crystal  system  theory  remark  reaction barrier measured from the free molecule and the empty glass [eV]  activation energy E_a from the lowest-energy pre-reaction state at the bond [eV]
low-density amorphous SiO2  reaction Si-O + HF → Si-F + H-O of one molecule with one Si-O bond, single reaction site picked for a low TS: breaking bond 1.61 Å, first shell of attacked Si 4 O, first shell of leaving O 2 Si, angle at leaving atom 125°  r2SCAN+rVV10  barely checked against measurements; the glass is a bond-switching model; probably about 0.2 eV too low, to judge by coupled cluster on molecules; the highest of 2 saddles  0.37  0.66